According to r²SCAN+U, WO2F (C2/c) has a free path beyond which half of the heat is carried at 300 K by the Boltzmann equation in r2SCAN+U of 11.6 nm, a share of the heat-carrying phonons' scattering that is by four-phonon collisions at 300 K by the Boltzmann equation in r2SCAN+U of 13.8 % and a share of the lattice thermal conductivity in r2SCAN+U at 300 K that is left in grains of 50 nm of 78.8 %.

According to r²SCAN+U, Pt₄V₂O₉ (C2/c, No. 15) has a free path beyond which half of the heat is carried at 300 K by the Boltzmann equation in r2SCAN+U of 41.9 nm and a share of the heat-carrying phonons' scattering that is by four-phonon collisions at 300 K by the Boltzmann equation in r2SCAN+U of 6.9 %.